{"compound": "WGe2", "space_group": "I4/mmm, #139", "system": "+2.4% biaxial strain in (110), no Poisson relaxation", "method": "HSE12s", "calculated electronic band gap [eV]": 0.00}
{"compound": "AgCN", "space_group": "R3m, #160", "system": "(11-20) biaxial strain, ε = -1%", "method": "HSE06+D3", "calculated electronic band gap [eV]": 4.61}
{"compound": "Cd4BeSTe4", "space_group": "R3m, #160", "method": "HISS", "calculated electronic band gap [eV]": 1.66}
{"compound": "Cr3Ge", "space_group": "Fm-3m, #225", "system": "(111) biaxial strain, ε = -0.5%", "experimental value": "unstrained Cr3Ge (A15, Pm-3n): band gap 0 eV (a metal, no gap)", "method": "DFT-PBEsol", "calculated electronic band gap [eV]": 0.00}